Simulation summary

r2SCAN, against HSE06's band edges predicts that zinc at an interstitial site in La3SnO6 [R-3] has a donor ionization energy ΔED from the conduction band edge of 1.60 eV, a defect acceptor level above the valence band edge of 1.71 eV and a depth ΔE of the deepest defect level from the closer of Ec and Ev of 1.60 eV. DFT (r2SCAN) predicts that Ba2YNbO6 [Fm-3m] has a particle elongation (Gibbs–Wulff construction) of 1, a flatness of the Wulff construction of 1, a largest {hkl} Wulff area fraction of 47 %, an area-averaged γ of the equilibrium crystal shape (ECS) of 1.20 J/m2, a formation energy of a 5 nm nanoparticle of -3.248 eV atom⁻¹ and an ECS sphericity of 0.93. DFT (r2SCAN) predicts that Zr2CoAl3 [R-3m] has an RMS Fermi velocity vF,rms of 2.82 10⁵ m/s, an a-axis plasma energy ħω_p of 2.31 eV, a b-axis plasma frequency of 2.31 eV and a Drude plasma frequency for E ∥ c of 2.96 eV. DFT (r2SCAN) gives the (001) surface plane of Sm3NS3 [Pnma] a surface energy σ of 0.54 J/m2. r2SCAN+rVV10 gives YHf2N3 [P-3m1] an atomic volume of 12.3 Å³/atom. DFT (r2SCAN) predicts that Co7Ge [Pmm2] has a bulk modulus of 206 GPa. DFT (r2SCAN) predicts that the (100) surface plane of Ca3Pd6Bi5 [Pmmn] (remark: perhaps lowered by a distortion) has a surface energy σ of 0.67 J/m2. DFT (r2SCAN) predicts that the (111) surface plane of Th2Ge [I4/mcm] has a WF of 3.21 eV. r2SCAN+rVV10 predicts that Hg3BeTe4 [P-43m] has a heat of formation of -0.21 eV atom⁻¹. r2SCAN+rVV10 gives Rh7Bi4S4 [C2/m] a ρ_calc of 9.82 g/cm^3, an energy above the convex hull of competing phases of 17 meV atom⁻¹, an atomization energy per atom of 4.62 eV atom⁻¹ and a DOS at EF of 0.50 per eV per atom. the study of a defect (r2SCAN+rVV10, against HSE06's band edges) gives substitutional palladium on the silver site in YAg3P2S8 [C2/c] a formation energy of the defect with the Fermi level at mid-gap, under growth conditions that favour it of 0.88 eV. DFT (r2SCAN) predicts that ThTa2O7 [C2/m] has a net spin moment of 0.00 Bohr magnetons per atom. r2SCAN+U gives the (010) surface plane of Ca3V5O12 [R-3c] a H adsorption energy at an anion site of -0.25 eV. r2SCAN+rVV10 predicts that silver at an interstitial site in Cd2ZnSe2S [Cmc21] has a volume change on inserting one Ag atom of 18.7 Å^3 and a Δμ_tot of the cell upon incorporation of a single Ag atom of 0.00 μ_B. DFT (r2SCAN) predicts that MnBe15Sn16P32 [P-4] has a ρ_calc of 3.97 g/cm^3, an energy above the convex hull of competing phases of 13 meV atom⁻¹ and an atomization energy per atom of 3.73 eV atom⁻¹. the study of adsorption in HSE06 (starting from r2SCAN's structures) gives the (131) surface plane of ScZr5N6 [C2/m] an O adsorption energy (HSE06) of -0.898 eV. RPBE predicts that the (100) surface of Sr2Pd [Pnma] (remark: relaxed again to a c axis 13% longer than its try's) has an O adsorption energy (RPBE) of -2.22 eV. r2SCAN+U predicts that Sr3Fe2(SeO3)6 [R-3c] has a ρ_calc of 4.26 g/cm^3 and an energy above the convex hull of competing phases of -25 meV atom⁻¹. DFT (r2SCAN) predicts that B2AsP [I-42d] has a ρ_calc of 4.19 g/cm^3, an energy above the convex hull of competing phases of 17 meV atom⁻¹ and an atomization energy per atom of 4.95 eV atom⁻¹. hybrid DFT (HSE06) gives β-SiB3 a heat of formation of -0.04 eV atom⁻¹. r2SCAN+rVV10 predicts that ordered Mg0.2Zn0.8Se [P3m1] has a ρ_calc of 4.88 g/cm^3, an energy above the convex hull of competing phases of 17 meV atom⁻¹ and an atomization energy per atom of 3.13 eV atom⁻¹. DFT (r2SCAN) predicts that Fe2Co3Ge [Cmmm] has a bulk modulus of 196 GPa. DFT (r2SCAN) gives Zr5C3Bi2 [R-3m] a modulus of rigidity (G) of 72 GPa and an elastic modulus (E) of 184 GPa. r2SCAN+rVV10 predicts that the (110) surface plane of Rb2KGdI6 [C2] has a surface energy σ of 0.17 J/m2. r2SCAN+U gives ZnCo3Fe8O16 [P-4m2] a net spin moment of 1.11 Bohr magnetons per atom. r2SCAN+rVV10 gives the (20-1) surface of Ba3Mg2Bi4 [C2/m] (another cut) a surface energy σ of 0.57 J/m2. DFT (r2SCAN) predicts that the (010) surface plane of BaPd2SnSb [P21/m] has a WF of 3.76 eV. r2SCAN+rVV10 gives AgSn4Se8 [R-3m] a net spin moment of 0.00 Bohr magnetons per atom. r2SCAN+rVV10 predicts that CrTe5 [P2/m] has an exfoliation energy per unit area of 22.8 meV Å⁻². DD-r2SCANH with spin-orbit coupling gives Cu2MgGeSe4 [I-4] a lowest direct band-to-band transition energy minus band gap in DD-r2SCANH of 0.00 eV. DFT (r2SCAN) predicts that MnCo5Ga2 [I4/mmm] has a net spin moment of 1.31 Bohr magnetons per atom. r2SCAN+rVV10 predicts that the (111) surface plane of ordered InAs0.25P0.75 [Amm2] has a surface energy σ of 0.95 J/m2.